## amorphous HfO₂ with 6.7 OH/nm², reaction O-H* + HfCl4 → O-HfCl3* + HCl at a full inhibitor layer of butyl(dimethylamino)dimethylsilane (bound by SiMe2(nBu)(NMe2) + H* → SiC6H15* + C2H7N; 2.5 per nm²), 1.19 nm² periodic slab model
rev-vdW-DF2//r2SCAN+rVV10 results
remark: not checked against measurements; one patch of a glass that a learned potential made; the top may be a constrained point on the way into the layer
transition-state level, with the zero of energy at the separated reactants: 1.35 eV
ΔETS = ETS(with inhibitor) − ETS(without inhibitor), best site on each surface: 2.67 eV

## clean TiN(100), reaction [C3H7O]* + MoO2Cl2 → Cl* + [C3H7O]MoO2Cl at a full inhibitor layer of isopropanol (bound by iPrOH → C3H7O* + ½ H2; 5.0 per nm²), A = 1.78 nm², P = 10 Pa
transition-state theory on optB88-vdW//r2SCAN+rVV10 results
remark: not checked against measurements; from a constrained structure, not a true saddle; in the adsorbed product the ligand only bridges to the surface; its electronic state is in doubt; the adsorbed precursor is ionized, so this holds only at about one per cell; the products lie above the transition state; the top may be a constrained point on the way into the layer; with estimated vibrations
lg(r_net / s⁻¹) per site, competing pathways excluded, T = 250 °C: -6.0
lg(r_net / s⁻¹) per site, competing pathways excluded, T = 400 °C: -5.2
lg(r_net / s⁻¹) per site, competing pathways excluded, T = 550 °C: -4.6